Calculated properties

HSE06 + Boltzmann transport with a constant mean free path gives YAg (Pm-3m) (crystal structure from r2SCAN) (remark: the same calculation in r2SCAN missed its lab check) a single-band carrier concentration at 295 K from the absolute value of the mean R_H of 6.13 ×10²² cm⁻³ and a μ_Hall/ℓ (T = 295 K, MFP ℓ in nm) of 0.813 cm²/Vs.
r²SCAN+SOC + Boltzmann transport with a constant mean free path gives InTaS2 (P-6m2) (r2SCAN structure) (remark: the same calculation in r2SCAN missed its lab check; so anisotropic that a polycrystal's value can lie far from the mean) a single-band carrier concentration at 295 K from the absolute value of the mean R_H of 1.59 ×10²² cm⁻³ and a μ_Hall/ℓ (T = 295 K, MFP ℓ in nm) of 1.82 cm²/Vs.
r²SCAN + Boltzmann transport with a constant mean free path gives Sc2Ni (Fd-3m) (crystal structure from r2SCAN) (remark: this method missed its lab check; the bands' parts of the mean Hall coefficient nearly cancel, so unequal scattering could change even its sign) a single-band carrier concentration at 295 K from the absolute value of the mean R_H of 3.64 ×10²² cm⁻³ and a μ_Hall/ℓ (T = 295 K, MFP ℓ in nm) of 0.460 cm²/Vs.
r²SCAN+SOC + Boltzmann transport with a constant mean free path predicts that CaPdPb (P-62m) (r2SCAN structure) (remark: the same calculation in r2SCAN missed its lab check) has a single-band carrier concentration at 295 K from the absolute value of the mean R_H of 1.44 ×10²² cm⁻³ and a μ_Hall/ℓ (T = 295 K, MFP ℓ in nm) of 1.66 cm²/Vs.
HSE06 + Boltzmann transport with a constant mean free path predicts that B2 HfRu (crystal structure from r2SCAN) (remark: the same calculation in r2SCAN missed its lab check) has a single-band carrier concentration at 295 K from the absolute value of the mean R_H of 1.22 ×10²² cm⁻³ and a μ_Hall/ℓ (T = 295 K, MFP ℓ in nm) of 1.90 cm²/Vs.
r²SCAN + Boltzmann transport with a constant mean free path predicts that ordered Mg0.75Cd0.25 (P6_3/mmc) (crystal structure from r2SCAN) (remark: this method missed its lab check; the bands' parts of the mean Hall coefficient nearly cancel, so unequal scattering could change even its sign) has a single-band carrier concentration at 295 K from the absolute value of the mean R_H of 2.80 ×10²² cm⁻³ and a μ_Hall/ℓ (T = 295 K, MFP ℓ in nm) of 1.57 cm²/Vs.
r²SCAN+SOC + Boltzmann transport with a constant mean free path gives filled skutterudite Co4SnSb12 (crystal structure from r2SCAN) (remark: the same calculation in r2SCAN missed its lab check) a single-band carrier concentration at 295 K from the absolute value of the mean R_H of 0.920 ×10²² cm⁻³ and a μ_Hall/ℓ (T = 295 K, MFP ℓ in nm) of 2.12 cm²/Vs.
HSE06 + Boltzmann transport with a constant mean free path predicts that Ti2ReB2 (P4/mbm) (crystal structure from r2SCAN) (remark: the same calculation in r2SCAN missed its lab check; so anisotropic that a polycrystal's value can lie far from the mean) has a single-band carrier concentration at 295 K from the absolute value of the mean R_H of 2.55 ×10²² cm⁻³ and a μ_Hall/ℓ (T = 295 K, MFP ℓ in nm) of 1.25 cm²/Vs.